Computed values

With PBEsol, we obtain for TaNi (space group P4/nmm) a min. optical phonon freq. at Γ (imag. as negative) of 141.0 cm⁻¹.

Calculations on a neutral tellurium vacancy in Na6OTe2 (space group No. 164) (cell size N_atoms = 27) with DD-r2SCANH yield a theoretical width of the largest electronic gap close to EF of 1.597 eV and a theoretical ε(lowest unoccupied) − ε(highest occupied) of 1.132 eV.

With LDA, we obtain for Hf3TiBi2P2 (space group P3m1) a formation energy from the elements of -0.9 eV per atom.

With r²SCAN, we obtain for substitutional zirconium on the scandium site (site 3 of 3) in Sc3In3Al2N8 (space group No. 5) (1 out of 6) a length of lattice vector a of 6.415 Å, a unit-cell edge length b of 12.88 Å, a lattice constant c of 5.444 Å, a mean dopant–neighbour distance over the 6 closest atoms of 2.230 Å and a volume change per atom of 1.253 %.

Calculations on the (100) surface plane of LiSrBi (space group No. 62) (8.1 Å thick) with HSEsol (remark: doubtful: the cells may differ in a second way, such as a distortion that only some of them made, so their differences needn't come from the stated change) yield a theoretical direct band gap of 0.868 eV.

Calculations on a neutral chromium-on-aluminum antisite defect in MnCrAlO4 spinel (space group No. 74) (28-atom supercell, referenced to the pure elements) with PBEsol yield a formation energy E_f of 2.7 eV.

With SCAN+rVV10, we obtain for KClF2 (space group R-3m) an electron effective mass of 1.17 m_e.

With PBEsol, we obtain for substitutional iodine on the selenium site (4-fold site) in BaMgCuSe3 (space group No. 63) (1 out of 18) a D(E) averaged from about 0.4 eV below to about 0.4 eV above EF of 0.623 states/eV per atom.

With SCAN, we obtain for K2CdGeSe4 (space group I-42m) an electron effective mass of 0.50 m_e.

Calculations on Ga5Al3Se7S (space group No. 156) with PET-OMat-S+D3(BJ) (machine-learned potential) yield a bulk modulus K of 31 GPa.

With OFR2, we obtain for the (11-20) surface plane of Hg2ZnTe3 (space group No. 156) (9.0 Å thick) a conduction band minimum below the vacuum level of 4.0 eV.

Calculations on Tl2CdGeS4 (space group No. 121) with SevenNet-l3i5 (machine-learned potential) yield a cell volume per atom of 26 Å3/atom.

Calculations on substitutional iron on the manganese site (6-fold site) in Cr3Mn3Te8 (space group No. 166) (1 out of 6) with r²SCAN yield a D(E) averaged from about 0.4 eV below to about 0.4 eV above EF of 0.246 states/eV per atom, a spin polarisation in the vicinity of the Fermi level of 77.18 %, a total magnetic moment per cell of 45 μ_B and a maximum site-projected spin moment of 4.413 μ_B.

Experiment gives SnSe2 (P-3m1) an electron affinity of 5.18 eV (n-type). With r2SCAN+D3(BJ), we obtain for an ultrathin sheet of SnSe2 (tin(IV) selenide) (space group No. 166) (layer number N = 1) a conduction band minimum below the vacuum level of 5.2 eV.

In experiments on undoped SiO2 (amorphous), the band gap is 8.9 eV (approximate). With HSE06, we obtain for a neutral O vacancy (site 1 of 3) in keatite (SiO2) (space group P43212) (36-atom cell) a theoretical width of the largest electronic gap close to EF of 6.894 eV and a theoretical ε(lowest unoccupied) − ε(highest occupied) of 6.894 eV.

Calculations on the (110) surface plane of Ag3Cu2 (space group No. 99) (4.0 Å thick) with LDA yield a theoretical bandgap of 0.0 eV.

Calculations on the (010) surface plane of Cu2GeS2Se (space group No. 44) (16.8 Å thick) with GAM yield a theoretical bandgap of 0.2 eV.

Calculations on HfMoN2 (space group No. 187) with SevenNet-0 (machine-learned potential) (remark: doubtful: it relaxed to a cell whose proportions differ from the given one's by over 8%) yield a formation energy from the elements of -1.0 eV per atom.

With PET-OMat-S (machine-learned potential), we obtain for the (010) surface of Au2Al (space group Cmc21) (4.4 Å film) a γ_surf of 0.9 J m-2.

Calculations on the (110) surface of Sr2CaMg3 (space group P4/mmm) (8.6 Å film) with HSE06 yield a D(E) averaged from about 0.2 eV below to about 0.2 eV above EF of 0.782 states/eV per atom.

Calculations on substitutional gold on the germanium site in orthorhombic copper germanium selenide (1 out of 5) with PBEsol (remark: doubtful: it relaxed to a cell whose proportions differ from the given one's by over 8%) yield a D(E) averaged from about 0.4 eV below to about 0.4 eV above EF of 0.314 states/eV per atom.

With PET-OMat-S (machine-learned potential), we obtain for the (001) surface plane of LaNi4In6 (space group No. 121) (14.2 Å thick) a γ_surf of 1.1 J m-2.

Calculations on ordered SiSe0.25S0.75 (space group No. 1) with r2SCAN+rVV10 yield an average distance between S and its 2 nearest neighbours of 2.157 Å.

Calculations on substitutional ruthenium on the iron site in Fe2Si3 (space group No. 164) (1 out of 18) with LDA yield a D(E) averaged from about 0.4 eV below to about 0.4 eV above EF of 0.611 states/eV per atom.